Simulation summary

r2SCAN meta-GGA gives Cd2 Se1 Te1 in R-3m (+4.5% shear strain between [1-100] and [0001]) a density of states N(E) averaged over approximately EF ± 0.2 eV of 0.225 states/eV per atom, an average Fermi velocity of 4.131 10⁵ m/s, an E_strain of 5.019 meV per atom and a shear stress τ of 1.413 GPa. r2SCAN meta-GGA predicts that Ti2NbTa2C5 in R3m has a density of states N(E) averaged over approximately EF ± 0.2 eV of 0.288 states/eV per atom. GGA-PBEsol predicts that Cu2AgAl in Fm-3m (on the lattice of Cu2NiAl) has a density of states N(E) averaged over approximately EF ± 0.2 eV of 0.238 states/eV per atom and an average Fermi velocity of 13.02 10⁵ m/s. r2SCAN meta-GGA gives fluorite-type PtGa2 a density of states N(E) averaged over approximately EF ± 0.2 eV of 0.356 states/eV per atom, an average Fermi velocity of 11.32 10⁵ m/s, a Voigt–Reuss–Hill shear modulus of 20.15 GPa, a modulus of elasticity (Hill average) of 57.58 GPa, an elastic tensor component C11 of 155.2 GPa and an elastic tensor component C12 of 125.0 GPa. r2SCAN meta-GGA gives Ga1 N1 in Fm-3m (on the lattice of ScN) a density of states N(E) averaged over approximately EF ± 0.2 eV of 0.168 states/eV per atom and an average Fermi velocity of 2.625 10⁵ m/s. revTPSS gives delta′-NbN in P63/mmc a density of states N(E) averaged over approximately EF ± 0.2 eV of 0.203 states/eV per atom, an average Fermi velocity of 4.350 10⁵ m/s and a total energy with respect to the NaCl-type structure of -178.1 meV per atom. LDA (VWN) gives Co2 Cu1 in P4/mmm a density of states N(E) averaged over approximately EF ± 0.2 eV of 1.505 states/eV per atom, an average Fermi velocity of 2.294 10⁵ m/s, a spin polarization near the Fermi level of -80.97 % and a largest local spin magnetic moment μ_spin of 1.738 Bohr magnetons. r2SCAN meta-GGA gives Cu1 Si2 Zr1 in P4/nmm (-3% biaxial strain in the (001) plane) a density of states N(E) averaged over approximately EF ± 0.2 eV of 0.326 states/eV per atom, an E_strain of 23.09 meV per atom and a mean in-plane normal stress in the tension-positive convention of -8.267 GPa. r2SCAN meta-GGA gives Au1 Sb1 Sn8 in C222 (at 2 GPa) (remark: doubtful) a density of states N(E) averaged over approximately EF ± 0.2 eV of 0.491 states/eV per atom. GGA-PBEsol predicts that Nb1 P1 in P63/mmc (started as wurtzite) (remark: doubtful: the k-mesh, or the interpolation on it, may be too coarse) has a density of states N(E) averaged over approximately EF ± 0.2 eV of 0.527 states/eV per atom and an average Fermi velocity of 3.360 10⁵ m/s. GGA-PBE gives Li2MnCoAs2 in P-4m2 (+1.6% uniaxial strain along [100], other dimensions held) (remark: doubtful) a density of states N(E) averaged over approximately EF ± 0.2 eV of 0.574 states/eV per atom, a spin polarization near the Fermi level of -8.08 %, a largest local spin magnetic moment μ_spin of 2.411 Bohr magnetons, an E_strain of 1.145 meV per atom and an applied uniaxial stress (σ > 0 for tension) of 1.830 GPa. WC predicts that Ga1 Li3 in Fm-3m has a density of states N(E) averaged over approximately EF ± 0.2 eV of 0.393 states/eV per atom and an average Fermi velocity of 8.121 10⁵ m/s. GGA-PBE predicts that D022 TiAl3 in I4/mmm has a density of states N(E) averaged over approximately EF ± 0.2 eV of 0.442 states/eV per atom and an average Fermi velocity of 4.606 10⁵ m/s. DFT-LDA gives Cl6 Ni1 Rh1 in C2 a density of states N(E) averaged over approximately EF ± 0.2 eV of 0.571 states/eV per atom, a spin polarization near the Fermi level of 97.62 % and a largest local spin magnetic moment μ_spin of 0.699 Bohr magnetons. GGA-PBEsol gives Cr1 Cu1 Fe1 In1 in P4mm (remark: not the ground state) a density of states N(E) averaged over approximately EF ± 0.2 eV of 0.918 states/eV per atom, an average Fermi velocity of 1.912 10⁵ m/s, a spin polarization near the Fermi level of -30.06 % and a largest local spin magnetic moment μ_spin of 2.735 Bohr magnetons. GGA-PBE predicts that Ni1 Pt3 Si4 in Pm has a density of states N(E) averaged over approximately EF ± 0.2 eV of 0.287 states/eV per atom.